Computed values

amorphous InGaZnO4 (cooled at 3 K/ps), O atom (bonded to 1 In and 3 Zn at 1.92 to 2.36 Å), defect-free, quenched sample 1 by DFT (r2SCAN) (remark: such values missed their lab check; a learned potential made the glass) => nuclear quadrupole coupling constant C_Q of ¹⁷O -2.36 MHz, quadrupole asymmetry parameter η 0.43